Simulation summary

HfV3C4 [C2/m] | r2SCAN | V-site bond length averaged over the 6 nearest neighbours 2.117 Å
V6CN5 [P2/m] | r2SCAN | V-site bond length averaged over the 6 nearest neighbours 2.058 Å
TaVO5 [Cm] | PBE | V-site bond length averaged over the 6 nearest neighbours 1.960 Å
Al₂O₈TaV [Cm] | PBEsol | V-site bond length averaged over the 6 nearest neighbours 1.939 Å
HfZr2VN4 [C2/m] | r2SCAN | V-site bond length averaged over the 6 nearest neighbours 2.228 Å
HfTaVC3 [C2/c] | PBE | V-site bond length averaged over the 6 nearest neighbours 2.200 Å
VPtS4 [P2/m] | rev-vdW-DF2 | V-site bond length averaged over the 6 nearest neighbours 2.385 Å
N₆V₅W [C2/m] | PBE | V-site bond length averaged over the 6 nearest neighbours 2.085 Å
SbVF8 [C2/m] | PBE+D3(BJ) | V-site bond length averaged over the 6 nearest neighbours 1.913 Å
O₁₀Ta₃V [Pm] | PBE | V-site bond length averaged over the 6 nearest neighbours 1.950 Å